First-principles data

Within r²SCAN, the V_N + 2H defect close to the Al2O3/GaN(0001) interface (6.2 Å into the GaN from interface 2, the N face, (000-1), of GaN against Al2O3) (remark: one site in one model; not checked against measurements) is found to have a binding energy (positive if bound) relative to 2 separate atoms of interstitial H 5.1 Å into the GaN (Fermi level at mid-gap of GaN) of 1.75 eV and a binding energy (positive if bound) relative to 2 separate atoms of interstitial H 5.1 Å into the GaN (Fermi level at the CBM of GaN) of 3.64 eV.